Computed values

Formula, Space group, Functional, Elastic shear modulus [GPa], Elastic modulus (E) [GPa], Poisson's coefficient ν, Density [g cm⁻³], Bulk modulus B [GPa], Universal anisotropy index (5G_V/G_R + K_V/K_R − 6)
C₁₄H₁₁ClN₂O, "P1̄, No. 2", r²SCAN+rVV10, 6.6, 17.1, 0.29, 1.51, 12.6, 1.5
TaRu₃, "P6̄m2, No. 187", r²SCAN, 60.5, 169, 0.40, 13.7, 284, 4.4
La₂CuGaSe₅, "Cmc2₁, No. 36", r²SCAN+rVV10, 30.8, 78.2, 0.27, 6.11, 55.0, 0.24
Sr2ZnSb2, Cmc21, r²SCAN+rVV10, 22.1, 55.6, 0.26, 5.06, 36.1, 1.0
LaMgPd₄In₂, "R3̄m, No. 166", r²SCAN, 25.1, 69.3, 0.38, 8.69, 92.8, 0.56
Sc2HfInC, P4/mmm, r²SCAN, 96.4, 228, 0.18, 7.11, 119, 0.07
Ba₂Zn₄In₃Sn, "P4̄m2, No. 115", r²SCAN, 21.4, 55.7, 0.30, 6.50, 46.4, 0.06
MgTaCo2, P4/mmm, r²SCAN, 80.3, 196, 0.22, 9.21, 113, 0.15
DyNi₄Au, "F4̄3m, No. 216", r²SCAN, 72.5, 189, 0.31, 12, 163, 0.05
Sr6Al7O16F, I-42d, r²SCAN, 51.5, 133, 0.29, 3.52, 106, 0.09
Ba₃Fe₂InO₈, "P3̄m1, No. 164", r²SCAN+U, 44.8, 116, 0.29, 5.73, 92.8, 0.37
La₂Mn₃FeGe₄, "P4̄m2, No. 115", r²SCAN, 55.2, 135, 0.22, 6.76, 81.3, 0.16